Calculated properties

PBEsol gives the band of the Si-O stretch of O bonded to Hf and Si (mixed with the Hf-O stretch of O bonded to Hf and Si; one mode per cell) at the reacting site after the step Hf-O-H* + ZnEt2 → Hf-O-ZnEt* + C2H6 (earlier: HfCl4 binds at O-H and loses Cl as HCl, then H2O replaces the grafted group's Cl with OH, releasing HCl (three times)) on α-cristobalite SiO2(101) with 4.9 single silanols per nm² (1.6 nm² cell) (remark: another conformer than in r2SCAN+rVV10; the product may have lower forms) an average length of the stretching bonds of 1.621 Å.